Within PET-OMat-S (machine-learned potential), a boron substitutional on germanium (next to 1 Ge and 3 Si) in Ge₃Si (P6₃mc) (biaxial ε_∥ = -1.6% on (0001), doping level 1/24) is found to have a substitution energy of 0.53 eV.
The (010) face of titanium vanadium oxide (TiVO₄) (Cmmm) (9.9 Å thin film) was studied in DFT-PBE, where its work function equals 5.39 eV.
Within AM05, ZnTl₂ICl₃ (P2₁) is found to have a hole mass (harmonic mean over directions) of 1.549 m_e, a shear modulus (Hill average) of 3.82 GPa, a Young's modulus (Hill average) of 10.54 GPa, a highest zone-centre vibration of the computed cell of 300.5 cm⁻¹, an energy of mixing from Tl2ZnI4 and Tl2ZnCl4 in the P21 structure of 14.54 meV/atom and a Poisson's ratio (Hill average) of 0.378.
A neutral vacancy on the nitrogen sublattice (site 3 of 6) in tungsten molybdenum nitride (W₃Mo₅N₈) (Cm) (32-atom supercell, elemental reference states) was studied in PET-OMat-S (machine-learned potential), where its formation energy equals 1.96 eV.
The (100) surface of ZrLiSiAs (P4/nmm) (5.4 Å film) was studied in DFT-PBE, where its density of states within about 0.2 eV of the Fermi level equals 0.539 states/eV per atom.
PdGa2Al2Ge (R3m) was studied in MACE-MPA-0 (machine-learned potential), where its volume equals 18.7 Å³/atom.
Within DFT-r2SCAN, Be substituting for B in BP (I-4m2) (under +1.5% of biaxial strain in the (001) plane, 1 in 16) (remark: doubtful) is found to have a substitution energy of 1.06 eV.
The (112̄0) face of Al₃GaAsSb₃ (R3m) (8.6 Å thin film) was studied in DFT-PBE, where its ionization potential equals 4.87 eV.
Hf substituting for Zr in ZrO2 (P42/nmc) (1 in 8) was studied in PET-OMat-S+D3(BJ) (machine-learned potential), where its substitution energy equals -0.28 eV.
The (010) face of ZnCd₂S₂Se (Imm2) (12.2 Å thin film) was studied in Stillinger-Weber (force field), where its surface energy equals 0.93 J/m2.
The (110) surface of L10 NiPt (P4/mmm) (15.4 Å film) was studied in DFT-PBE, where its mean distance to the nearest neighbour equals 2.617 Å, its distance between the film's outermost nuclei equals 13.40 Å and its shortest distance between two atoms equals 2.576 Å.
Within DFT-PBE, the (110) face of Pb₃SSeTe (I4mm) (9.3 Å thin film) is found to have an ionization potential of 4.39 eV.
Within DFT-PBEsol, RuPt (P-6m2) is found to have a volume of 14.2 Å³/atom.
Al₃InAs₃Sb (Cm) was studied in DFT-HSE06, where its calculated band gap equals 1.41 eV.
Within PBE0, Lu3TaO7 (C2221) is found to have a calculated band gap of 5.70 eV.
Within PBE+D3(BJ), a neutral Se vacancy (site 2 of 2) in gamma-InSe (R3m) (28-atom cell, In-rich) is found to have a formation energy of 1.25 eV.